DFT results

| compound | case | method | remark | result |
|---|---|---|---|---|
| Σ31 (651)[-111] symmetric tilt grain boundary in fcc Al | - | PBEsol + Landauer transport | the same calculation in r2SCAN missed its lab check | specific resistance 0.294 fΩ m²; mean electron reflectance 29.9 %; Landauer conductance divided by cross-sectional area 1.020 ×10¹⁵ S/m² |
| rock-salt ZrN(001) / bcc W(110) junction | stacking from bottom to top, 4:6 coincidence cell, strain ≤ 1.8%, close-packed rows rotated by 11° from one crystal to the next | PBEsol + Landauer transport | the same calculation in r2SCAN missed its lab check on sharp joins of pure metals; an idealized interface | specific resistance 2.71 fΩ m²; mean electron reflection coefficient for incidence from the bottom ZrN layer 74.7 %; R̄ (incident from top W) 70.1 %; Landauer conductance divided by cross-sectional area 0.2667 ×10¹⁵ S/m² |
| W/W via interface, bcc (110) on both sides, with 7 S atoms/nm² at the interface | layers listed bottom to top, close-packed directions aligned | PBEsol + Landauer transport | the same calculation in r2SCAN missed its lab check on sharp joins of pure metals; an idealized interface | specific resistance 1.48 fΩ m²; mean electron reflectance 56.8 %; Landauer conductance divided by cross-sectional area 0.3845 ×10¹⁵ S/m² |
| the Σ9 (110) twist grain boundary in bcc Ta | - | r2SCAN + Landauer transport | this method missed its lab check; may include another fault beside the boundary | specific resistance 1.03 fΩ m²; mean electron reflectance 63.7 %; Landauer conductance divided by cross-sectional area 0.6209 ×10¹⁵ S/m² |
| the Σ5 (210) twin boundary in B20 CoSi | - | r2SCAN + Landauer transport | this method missed its lab check on pure metals' clean boundaries; sensitive to the cell, as the crystal has few channels; may not be converged | specific resistance 50.4 fΩ m²; mean electron reflectance 76.9 %; Landauer conductance divided by cross-sectional area 0.01525 ×10¹⁵ S/m² |
| Σ17(223)[1-10] STGB in fcc Ir | - | PBEsol + Landauer transport | the same calculation in r2SCAN missed its lab check | specific resistance 0.519 fΩ m²; mean electron reflectance 50.5 %; Landauer conductance divided by cross-sectional area 0.9724 ×10¹⁵ S/m² |
| the N-terminated rock-salt TaN(111) / C11b MoSi2(110) junction | listed from the bottom up, matched at 7:3 surface cells, strained by up to 2.6%, each crystal's close-packed rows turned from the last one's by 19° | PBEsol + Landauer transport | the same calculation in r2SCAN missed its lab check on sharp joins of pure metals; an idealized interface; sensitive to the cell, as the crystal has few channels | specific resistance 20.8 fΩ m²; mean electron reflection coefficient for incidence from the bottom TaN layer 97.6 %; mean electron reflection probability, upper MoSi2 side 68.2 %; Landauer conductance divided by cross-sectional area 0.03977 ×10¹⁵ S/m² |
| Σ5 (001) twist grain boundary in CsCl-type RuAl | - | PBEsol + Landauer transport | the same calculation in r2SCAN missed its lab check on pure metals' clean boundaries; a lower structure may exist | specific resistance 2.35 fΩ m²; mean electron reflectance 75.0 %; Landauer conductance divided by cross-sectional area 0.3190 ×10¹⁵ S/m² |
| asymmetric 22.6° grain boundary (13 -11 3)/(7 13 -9) (Σ13) in L12 Al3Sc | - | PBEsol + Landauer transport | the same calculation in r2SCAN missed its lab check on pure metals' clean boundaries; a form of nearly equal energy has another resistance | specific resistance 1.50 fΩ m²; mean electron reflectivity seen from the (13 -11 3) grain 46.4 %; mean electron reflectivity seen from the (7 13 -9) grain 45.1 %; Landauer conductance divided by cross-sectional area 0.3051 ×10¹⁵ S/m² |
| the (20-25)[1-210] symmetric tilt grain boundary in hcp Re | - | r2SCAN + Landauer transport | this method missed its lab check; a lower structure may exist | specific resistance 0.892 fΩ m²; mean electron reflectance 54.8 %; Landauer conductance divided by cross-sectional area 0.6141 ×10¹⁵ S/m² |
| MnP-type NiSi(010) / NaCl-type TaN(111) (7 atomic planes, N-terminated) / MnP-type NiSi(010) junction | lowest layer named first, shared in-plane supercell holding 3:10:3 surface cells, peak strain 2.3%, angle between close-packed rows across the lower interface 7°, across the upper 7° | PBEsol + Landauer transport | the same calculation in r2SCAN missed its lab check on sharp joins of pure metals; an idealized interface; a layer is distorted or partly rebuilt | specific resistance 6.74 fΩ m²; mean electron reflectance 79.2 %; Landauer conductance divided by cross-sectional area 0.1175 ×10¹⁵ S/m² |
| the bcc Mo(110) / 4 atomic planes of rock-salt TaC(001) / bcc Mo(110) junction | listed from the bottom up, matched at 7:5:7 surface cells, strained by up to 0.8%, each crystal's close-packed rows turned from the last one's by 9° then 9° | r2SCAN + Landauer transport | this method missed its lab check on sharp joins of pure metals; an idealized interface | specific resistance 2.68 fΩ m²; mean electron reflectance 75.6 %; Landauer conductance divided by cross-sectional area 0.2820 ×10¹⁵ S/m² |
| the Σ25 (430)[001] symmetric tilt grain boundary in fcc Rh | - | PBEsol + Landauer transport | the same calculation in r2SCAN missed its lab check | specific resistance 0.193 fΩ m²; mean electron reflectance 30.9 %; Landauer conductance divided by cross-sectional area 1.604 ×10¹⁵ S/m² |
| W2N (fcc metal with ordered N in half of its octahedral holes)(001) / fcc Rh(111) junction | stacking from bottom to top, 5:15 coincidence cell, strain ≤ 1.5%, close-packed rows rotated by 4° from one crystal to the next | PBEsol + spin-orbit coupling + Landauer transport | the same calculation in r2SCAN missed its lab check on sharp joins of pure metals; an idealized interface; may not be converged | specific resistance 2.22 fΩ m²; mean electron reflection coefficient for incidence from the bottom W2N layer 54.9 %; R̄ (incident from top Rh) 85.5 %; Landauer conductance divided by cross-sectional area 0.3162 ×10¹⁵ S/m² |
| Σ3 (11 11 -1)/(115) [1-10] asymmetric tilt grain boundary in copper, fcc phase | - | LAK + Landauer transport | the same calculation in r2SCAN missed its lab check | specific resistance 0.107 fΩ m²; mean electron reflectivity seen from the (11 11 -1) grain 12.7 %; mean electron reflectivity seen from the (115) grain 9.27 %; Landauer conductance divided by cross-sectional area 1.022 ×10¹⁵ S/m² |
| the asymmetric 24.2° tilt grain boundary about [0001], (8 -9 1 0)/(2 -1 -1 0) in hcp Ru | - | r2SCAN + Landauer transport | this method missed its lab check | specific resistance 0.751 fΩ m²; mean electron reflectivity seen from the (8 -9 1 0) grain 50.8 %; mean electron reflectivity seen from the (2 -1 -1 0) grain 53.4 %; Landauer conductance divided by cross-sectional area 0.6935 ×10¹⁵ S/m² |
| (10-11) twin boundary in WC-type WC | - | LAK + Landauer transport | the same calculation in r2SCAN missed its lab check on pure metals' clean boundaries | specific resistance 4.15 fΩ m²; mean electron reflectance 46.6 %; Landauer conductance divided by cross-sectional area 0.1123 ×10¹⁵ S/m² |
| (211) twin interface in C11b MoSi2 | - | LAK + Landauer transport | the same calculation in r2SCAN missed its lab check on pure metals' clean boundaries; sensitive to the cell, as the crystal has few channels | specific resistance 9.02 fΩ m²; mean electron reflectance 49.1 %; Landauer conductance divided by cross-sectional area 0.05441 ×10¹⁵ S/m² |
| [1-10] asymmetric tilt boundary Σ3(77-2)/(1 1 10) in BCC Nb | - | LAK + Landauer transport | the same calculation in r2SCAN missed its lab check | specific resistance 0.558 fΩ m²; mean electron reflectivity seen from the (77-2) grain 50.1 %; mean electron reflectivity seen from the (1 1 10) grain 52.1 %; Landauer conductance divided by cross-sectional area 0.9156 ×10¹⁵ S/m² |
| the bcc Mo(110) / fluorite AuAl2(110) junction | listed from the bottom up, matched at 4:1 surface cells, strained by up to 2.4%, close-packed rows parallel | r2SCAN + Landauer transport | this method missed its lab check on sharp joins of pure metals; an idealized interface | specific resistance 2.27 fΩ m²; R̄ (incident from bottom Mo) 76.1 %; mean electron reflection probability, upper AuAl2 side 56.1 %; Landauer conductance divided by cross-sectional area 0.2917 ×10¹⁵ S/m² |
| a fault with a vector of about [0.67 -0.33 0.16], which began as the Al-rich antiphase boundary on (1 1 1) with displacement vector 1/2[1 -1 1] in CsCl-type IrAl | - | PBEsol + spin-orbit coupling + Landauer transport | the same calculation in r2SCAN missed its lab check on pure metals' clean boundaries; it slid to another displacement vector as it relaxed; may not be converged | specific resistance 7.00 fΩ m²; mean electron reflectance 68.3 %; Landauer conductance divided by cross-sectional area 0.09757 ×10¹⁵ S/m² |
| Ta-terminated rock-salt TaN(111) / CsCl-type RuAl(110) junction | stacking from bottom to top, 12:8 coincidence cell, strain ≤ 2.2%, close-packed rows rotated by 8° from one crystal to the next | PBEsol + Landauer transport | the same calculation in r2SCAN missed its lab check on sharp joins of pure metals; an idealized interface; may not be converged | specific resistance 2.41 fΩ m²; mean electron reflection coefficient for incidence from the bottom TaN layer 80.6 %; mean electron reflection probability, upper RuAl side 76.2 %; Landauer conductance divided by cross-sectional area 0.3252 ×10¹⁵ S/m² |
| body-centred cubic Mo(110) / melt-quenched Ti3SiN4 / body-centred cubic Mo(110) structure with a Ti3SiN4 thickness near 10 Å | lowest total energy among 3 small samples, stack order bottom → top, close-packed rows aligned parallel | r2SCAN + Landauer transport | this method missed its lab check on sharp joins of pure metals; a learned potential made the glass | specific resistance 5.25 fΩ m²; mean electron reflectance 85.9 %; Landauer conductance divided by cross-sectional area 0.1636 ×10¹⁵ S/m² |
| Σ37 (610)[001] symmetric tilt grain boundary in bcc Mo | - | LAK + Landauer transport | the same calculation in r2SCAN missed its lab check | specific resistance 0.538 fΩ m²; mean electron reflectance 39.1 %; Landauer conductance divided by cross-sectional area 0.7272 ×10¹⁵ S/m² |
| rocksalt-TaC(001)/fcc-Ir(111) interface | stacking from bottom to top, 10:15 coincidence cell, strain ≤ 1.9%, close-packed rows rotated by 4° from one crystal to the next | LAK + Landauer transport | the same calculation in r2SCAN missed its lab check on sharp joins of pure metals; an idealized interface | specific resistance 1.67 fΩ m²; mean electron reflection coefficient for incidence from the bottom TaC layer 57.4 %; R̄ (incident from top Ir) 78.0 %; Landauer conductance divided by cross-sectional area 0.4052 ×10¹⁵ S/m² |
| Σ3 (552)/(112)[1-10] asymmetric tilt grain boundary in CsCl-type RhAl | - | PBEsol + Landauer transport | the same calculation in r2SCAN missed its lab check on pure metals' clean boundaries | specific resistance 2.58 fΩ m²; mean electron reflectivity seen from the (552) grain 52.1 %; mean electron reflectivity seen from the (112) grain 53.3 %; Landauer conductance divided by cross-sectional area 0.2044 ×10¹⁵ S/m² |
| hcp Ru(0001) / I4/mmm Pt2Si(112) junction | stack given from the bottom up, 15/4 in-plane cell matching, maximum strain 1.9%, parallel close-packed rows | PBEsol + spin-orbit coupling + Landauer transport | the same calculation in r2SCAN missed its lab check on sharp joins of pure metals; an idealized interface | specific resistance 1.82 fΩ m²; R̄ (incident from bottom Ru) 78.9 %; mean electron reflection probability, upper Pt2Si side 50.3 %; Landauer conductance divided by cross-sectional area 0.3541 ×10¹⁵ S/m² |
| Mo(110)/NbSi2(0001) contact (bcc Mo, C40 NbSi2) | stacking from bottom to top, 11:4 coincidence cell, strain ≤ 2.4%, close-packed rows rotated by 11° from one crystal to the next | LAK + Landauer transport | the same calculation in r2SCAN missed its lab check on sharp joins of pure metals; an idealized interface | specific resistance 2.34 fΩ m²; R̄ (incident from bottom Mo) 78.4 %; mean electron reflection probability, upper NbSi2 side 31.8 %; Landauer conductance divided by cross-sectional area 0.2356 ×10¹⁵ S/m² |
| Σ9 (114)[1-10] symmetric tilt grain boundary in rock-salt TaC | - | PBEsol + Landauer transport | the same calculation in r2SCAN missed its lab check on pure metals' clean boundaries | specific resistance 1.72 fΩ m²; mean electron reflectance 63.9 %; Landauer conductance divided by cross-sectional area 0.3728 ×10¹⁵ S/m² |
| the fcc Cu(111) / D022 Al3Ti(112) junction | listed from the bottom up, matched at 15:3 surface cells, strained by up to 2.2%, each crystal's close-packed rows turned from the last one's by 11° | PBEsol + Landauer transport | the same calculation in r2SCAN missed its lab check on sharp joins of pure metals; an idealized interface | specific resistance 1.35 fΩ m²; R̄ (incident from bottom Cu) 67.8 %; mean electron reflection probability, upper Al3Ti side 29.0 %; Landauer conductance divided by cross-sectional area 0.3597 ×10¹⁵ S/m² |
| 45.0° [110] (-2 2 7)/(-5 5 3) asymmetric tilt grain boundary in CsCl-type NiAl | - | PBEsol + Landauer transport | the same calculation in r2SCAN missed its lab check on pure metals' clean boundaries | specific resistance 0.823 fΩ m²; mean electron reflectivity seen from the (-2 2 7) grain 44.5 %; mean electron reflectivity seen from the (-5 5 3) grain 47.7 %; Landauer conductance divided by cross-sectional area 0.5603 ×10¹⁵ S/m² |
| fcc Cu(111) capped by fcc Ir(111) | mean of 3 small samples, listed from the bottom up, matched at 13:12 surface cells, strained by up to 1.7%, each crystal's close-packed rows turned from the last one's by 16°, with about 25% of the atoms exchanged at random between the two interfacial planes | r2SCAN + Landauer transport | this method missed its lab check on sharp joins of pure metals; the mixing is imposed, and needn't be stable | specific resistance 0.673 fΩ m² |